r2SCAN-D4//ωB97X-D3(BJ) predicts that the gas-phase ligand exchange IrCl(CO)3 + Al(C2H5)3 → Ir(C2H5)(CO)3 + Al(C2H5)2Cl (remark: not checked against measurements) has an enthalpy of the singlet transition state relative to the separated reactants at 298 K of -50.6 kJ mol⁻¹.
HSE06 gives interstitial H near the interface of HfO2 on In-terminated InAs(001) (4.7 Å into the amorphous HfO2 from interface 2, the lower cation-terminated (001) face of InAs against HfO2, bonded to 1 O at charge +1, bonded to 2 Hf at charge -1) (remark: one site in one model) a spin-only total magnetic moment of the supercell, charge state +1 of 0.00 μ_B, a shortest bond length of the H atom, to O, charge state +1 of 0.970 Å and a partial charge of the hydrogen atom from intrinsic atomic orbitals, charge state +1 of 0.40 e.
PBEsol ΔSCF on r2SCAN+rVV10 geometries gives a surface Co atom (bonded to 9 Co, and to Cl of the adsorbate; 0.1 Å above the adsorbate-free surface's top heavy atom; one of 6 alike) beside intact adsorbed TiCl4 on uncovered (0001) face of cobalt (coverage 1.19 per nm²) (remark: its lab check passed, but had no case like this; its calibration, in a metal, may not carry over; about the mean of a spin-split line) a Co 2p3/2 binding energy (referenced to the Fermi level, calibrated to one measured line) of 778.11 eV.
HSE06 predicts that a •C≡Si3 center with F added close to the interface of SiO2 with (11-20)-oriented 4H-SiC (0.9 Å into the 4H-SiC from interface 2) (remark: one site in one model; the site was built around H, so may be tight; a lower structure may be missing; not checked against measurements) has a binding energy (positive if bound) relative to interstitial F 5.7 Å into the 4H-SiC, Fermi level at the VBM of 4H-SiC of 3.12 eV and a binding energy (positive if bound) relative to interstitial F 5.7 Å into the 4H-SiC, Fermi level at mid-gap of 4H-SiC of 3.44 eV.
r²SCAN predicts that Hf_Ga in zinc-blende GaP in F-43m (net spin 1 μB at charge 0 and 2 μB at charge -1) (remark: such values missed their lab check) has an energy released on relaxing charge state 0 from the equilibrium geometry of charge state -1 to its own of 0.06 eV, a Huang-Rhys parameter for charge state 0, from the relaxed geometry of charge state -1 of 2.7, an effective phonon energy at charge 0, 0/-1 configuration coordinate of 18 meV, an energy released on relaxing charge state -1 from the equilibrium geometry of charge state 0 to its own of 0.06 eV, a Huang-Rhys parameter for charge state -1, from the relaxed geometry of charge state 0 of 2.6 and an effective phonon energy at charge -1, 0/-1 configuration coordinate of 18 meV.
HSE06 gives the Va_N-Mn_Ga complex in wurtzite GaN in P63mc (net spin 5 μB at charge 0 and 4 μB at charge -1) (remark: such energies were too low in their lab check) a vertical photoionization energy for electron emission from charge state -1 of 0.86 eV and a photon energy of vertical emission on hole capture at charge -1, if radiative of 2.35 eV.
HSE06 gives the Ti_Zr-N_O complex in monoclinic ZrO2 in P21/c (charge +2, spin 1/2, on the O site with 3 Zr at a mean 2.09 Å, about C1 symmetry, nucleus: Zr with 6 O at 2.05 to 2.27 Å and 1 N at 2.37 Å, 2.37 Å from the atom with the most spin) (remark: hardly checked against measurements for such a metal; the isotropic part is numerically unsure by about 3 MHz; the isotropic part lacks core polarization) an isotropic hyperfine parameter a for zirconium-91 of 6.56 MHz.
PBEsol ΔSCF on r2SCAN+rVV10 geometries gives a Cl atom (in AlCl2; bonded to Al) of the adsorbed product of the step O-H* + AlCl3 → O-AlCl2* + HCl on am-HfO2 with a surface OH concentration of 6.7 per nm² (coverage 0.84 per nm²) (remark: not checked against measurements; one small patch, and a learned potential made the glass; the product may have lower forms) a Cl 2p3/2 core-level shift (CLS) from the line of Cl bound to Al in gas-phase AlCl3 of -2.93 eV.
PBEsol predicts that wurtzite AlN co-doped with Mg (8.33% of cation sites) and Hf (8.33% of cation sites) ((0001) film at +2% biaxial strain, one quasi-random Al40Mg4Hf4N48 cell, lowest unconstrained path found for polarization reversal in 48 formula units) (remark: not checked against measurements) has a ferroelectric switching barrier of 68.0 meV per formula unit.
r²SCAN predicts that an O atom (bonded to 3 In and 1 Zn; 3.17 Å from the defect) at an O vacancy with one H 3.3 Å away (charge -1; as H on metal; the missing O was bonded to 3 In and 1 Zn; the metals nearest to the vacant site are In at 1.8 Å, In at 1.9 Å, In at 2.0 Å, In at 3.4 Å and In at 3.5 Å) in amorphous In-Zn mixed oxide with a molar In-to-Zn ratio of 2:1 (remark: not checked against measurements; a learned potential made the glass; metals trap two of the electrons, and in HSE06 such forms are almost never as stable as charge +1; without the cell's charged background, about 0.2 eV higher per unit of positive charge; with the core hole its sign may differ) has an initial-state ΔBE(O 1s) vs. the O mean in the defect-free film of 0.14 eV and an initial-state contribution to the O 1s binding energy shift, referenced to the same atom with no defect present of 0.06 eV.
LAK on r2SCAN geometries gives an O atom (bonded to 4 In; 3.80 Å from the defect) at interstitial H (charge +1; as a hydroxyl; nearest metals Zn at 2.4 Å, In at 2.7 Å, In at 2.8 Å, In at 3.0 Å and In at 3.5 Å) in amorphous In-Zn mixed oxide with a molar In-to-Zn ratio of 5:1 (remark: such values missed their lab check; a learned potential made the glass) a C_Q(¹⁷O) of 2.50 MHz.
rev-vdW-DF2 predicts that the band of the W-C stretch of C bonded to three Mo, O and W (one mode per cell) at the reacting site after the step W(CO)6 → W(CO)5* + CO* on uncovered (110) face of molybdenum (1.1 nm² cell) (remark: such values missed their lab check in r2SCAN+rVV10; the product may have lower forms) has a band position (harmonic approximation) of 381 cm⁻¹.
ωB97X-D3(BJ) predicts that gaseous CoCp(chd)⁺ (doublet, cation of: (1,3-cyclohexadiene)(cyclopentadienyl)cobalt) has a shortest central atom–ligand distance d(Co–C) of 2.034 Å, a max. central atom-ligand distance d(Co-C) of 2.126 Å and a Cp-Co-chd angle of 164 degrees.
PBEsol ΔSCF on r2SCAN+rVV10 geometries gives an N atom (bonded to 2 H and C, and to W of the surface) of intact adsorbed BuNH2 on uncovered (110) face of tungsten (coverage 0.88 per nm²) (remark: its lab check passed, but had no case like this) a N 1s binding energy (referenced to the Fermi level, calibrated to one measured line) of 400.02 eV.
HISS gives C on O's site next to interstitial K in alpha-quartz SiO2 in P3221 (net spin 2 μB at charge +1 and 1 μB at charge 0, in a metastable form at charge +1) (remark: a lower electronic state was found; one vibration describes it poorly; such values missed their lab check) a Huang-Rhys parameter for charge state +1, from the relaxed geometry of charge state 0 of 84, an effective phonon energy at charge +1, +1/0 configuration coordinate of 26 meV, a Huang-Rhys parameter for charge state 0, from the relaxed geometry of charge state +1 of 34, an effective phonon energy at charge 0, +1/0 configuration coordinate of 35 meV and a spectral width of the emission at T = 0 K (e⁻ capture, initial q = +1) of 0.51 eV.
ωB97M-V/SMD//B3LYP-D4 predicts that the second intermediate state on the reaction path for Al–P bond rupture by HCl in water-solvated Al(OH)2(H2O)-PH2 (cluster model for AlP) (3 further explicit waters, etchant at 1 mol/L, its parts already together, a path on which the metal first binds the new group; at this point: with the bond whole and a new group other than water on the metal) has a Wiberg bond order between the central Al and the leaving P of 0.38, a charge of the central Al in Knizia's intrinsic atomic orbital scheme of 1.28 e, a q_IAO(leaving P) of 0.20 e and a new-bond Al–Cl Wiberg index of 0.69.
PBEsol + harmonic transition-state theory on rescaled r2SCAN geometries and vibrations gives diffusion of interstitial chlorine in IrSi in Pnma (in the fastest direction, along [010], under 1 bar of Cl2, as if the solution stayed dilute and no compound formed) (remark: not checked against measurements; the small cell strains the interstitial, raising its energy; the small cell strains the saddle, raising its energy) a log₁₀[Φ/(atoms m⁻¹ s⁻¹)] at 100 °C of -57.4, a log₁₀[Φ/(atoms m⁻¹ s⁻¹)] at 400 °C of -24.2 and a log₁₀[Φ/(atoms m⁻¹ s⁻¹)] at 800 °C of -8.8.
G0W0@ωB97X-D3(BJ)//ωB97X-D3(BJ) predicts that gaseous TeO2Br2 (name: dibromodioxotellurium) (remark: not checked against measurements) has a binding energy of occupied level 2, counted from the highest, with levels of like energy grouped of 11.6 eV, a binding energy of occupied level 3, counted from the highest, with levels of like energy grouped of 11.8 eV, a binding energy of occupied level 4, counted from the highest, with levels of like energy grouped of 11.9 eV, a binding energy of occupied level 5, counted from the highest, with levels of like energy grouped of 12.1 eV, a binding energy of occupied level 6, counted from the highest, with levels of like energy grouped of 12.4 eV and a binding energy of occupied level 7, counted from the highest, with levels of like energy grouped of 12.7 eV.
DLPNO-CCSD(T)/CBS//B3LYP-D4 plus ωB97M-V/SMD solvation predicts that Si(CH3)F2–OSiH3 + HF (aqueous Si–O cleavage, low-k organosilicate cluster model) (3 further explicit waters, etchant at 1 mol/L, an alternative to the lowest path found, associative path) (remark: this method missed its lab check) has a Gibbs energy of activation at 25 °C taken as the largest increase from the reactants or any preceding minimum of 63.7 kJ mol⁻¹.
rev-vdW-DF2 gives the reaction CH2C(CH2)NC* → CH2CCH2* + CN* on Ni-terminated δ-Ni2Si(100) (axes b < a < c) precovered with 8.6 SiCl per nm² (1.05 nm² cell) (remark: the layer has a lower arrangement that the search missed; the layer rearranges into a higher form than its reference, and a lower one may exist) a transition-state N–C bond length for the bond being broken of 1.84 Å, a TS imaginary mode frequency with a frozen slab (absolute value) of 514 cm⁻¹, a net charge on the adsorbate at the saddle point (Bader partitioning) of -0.26 e and a ZPE correction to the forward barrier of -0.03 eV.
r2SCAN+rVV10 with HSE06 band edges gives interstitial C in 2H-MoSe2 in P63/mmc (remark: a lower state may be missing; a charge may not be stable; a further charge may be stable) a highest thermodynamically stable charge state of 1 e.
CCSD(T)//ωB97X-D3(BJ) predicts that the gas-phase ion-pair formation e⁻ + CoMe(CO)3 → CoMe(CO)2⁻ + CO⁺ + e⁻ (remark: not checked against measurements; some of this molecule's thresholds have a large triples correction; a ground state's spin is unsure) has a thermochemical threshold at 0 K of 14.05 eV.
r2SCAN with HSE06 band edges gives Ba_Hf in ordered Hf0.5Zr0.5O2 in Cmmm (with the pure elements as reservoirs) (remark: not converged with the cell's size; not checked against measurements) a formation energy with the Fermi level at midgap of 5.98 eV and an equilibrium charge state for a mid-gap Fermi level of -2 e.
RPBE-D3//r2SCAN+rVV10 predicts that N2H4 on the clean bixbyite In2O3(111) surface (coverage 0.56 per nm², reacted: split into N2H2 (unbound) and 2 × H (on O), 2 N-H bonds opened) (remark: electrons probably enter the slab's conduction band, so it's sensitive to the cell and method; other products may be lower) has a reactive adsorption energy from the gas (negative if exothermic) of -1.03 eV.